DFT results

β-Si₃N₄ (0001) surface without adsorbates, Cl atom (in Cl3Hf; bonded to Hf, and to Si of the surface; one of 3 alike) of the adsorbed product of the step HfCl4 → HfCl3* + Cl*, 0.67 nm⁻² coverage; r2SCAN+rVV10 (remark: the surface is metastable, as it has a lower form; the product may have lower forms); Cl–Hf bond length 2.67 Å; chlorine–silicon bond distance to the surface 2.16 Å; vertical distance above the highest heavy atom of the adsorbate-free surface 1.6 Å
low-cristobalite SiO₂ (101) facet terminated by single silanols at 4.9/nm², Cl atom (in Cl3GeH2HfO3; bonded to Hf; accepting an H bond from O; one of 3 alike) of the adsorbed product of the step Ge-O-H* + HfCl4 → Ge-O-HfCl3* + HCl (earlier: GeCl4 binds at O-H and loses Cl as HCl, then H2O replaces the grafted group's Cl with OH, releasing HCl (three times)), 0.61 nm⁻² coverage; r2SCAN+rVV10 (remark: the product may have lower forms); Cl–Hf bond length 2.42 Å; H···A hydrogen-bond length (accepted from O) 2.20 Å; vertical distance above the highest heavy atom of the adsorbate-free surface 1.2 Å